Cu2Se (#224)
functional: GW (G₀W₀@PBE)
calculated band gap: 2.1 eV
observed: Cu2Se (phase not stated): band gap = 1.2 eV

SnPdTh (#216), lattice parameters set to ThNiSn values
functional: DFT-HSE06
calculated band gap: 0.6 eV

tetragonal SiS2 (I-42d), +0.8% biaxial strain in the (001) plane
functional: DFT-r2SCAN
calculated band gap: 3.6 eV

GaSbSe2Te, sheet, +3% biaxial strain in its plane
functional: HSE06@PBE
calculated band gap: 0.5 eV

ordered Ba0.5Sr0.5Au5 (#191)
functional: PBEsol+D3(BJ)
calculated band gap: 0.0 eV

MoWSe3Te (#156), biaxially strained by -2.4% in the (0001) plane
functional: r2SCAN+D3(BJ)
calculated band gap: 0.7 eV

Sn2SiGeO8 (Pmmm)
functional: PW91
calculated band gap: 1.1 eV

In3Se2S (Cm)
functional: PBE0@PBE
calculated band gap: 1.6 eV

wurtzite ZnS (P63mc), -1.5% biaxial strain in the (0001) plane
functional: GW (G₀W₀@PBE)
calculated band gap: 3.2 eV
observed: unstrained ZnS (2H, P63mc): band gap = 3.91 eV (2 K, gap at Gamma)

In3GaCd2O8 (#166)
functional: DFT-r2SCAN
calculated band gap: 1.6 eV

Cu2TaTi (#225)
functional: DFT-PBE
calculated band gap: 0.0 eV

VTe2, ultrathin sheet, in-plane strain: +2%, biaxial
functional: DFT (LDA)
calculated band gap: 0.0 eV

Zr2Ti3N5 (C2/m), at 3 GPa
functional: rVV10
calculated band gap: 0.0 eV

Sn2NiCu2Ag3 (#25)
functional: DFT-r2SCAN
calculated band gap: 0.0 eV

Hf2PbSrO6 (#107)
functional: optB88-vdW
calculated band gap: 3.3 eV

Al5CoW2 (#123), under uniaxial strain of +0.5% in the [100] direction
functional: PW91
calculated band gap: 0.0 eV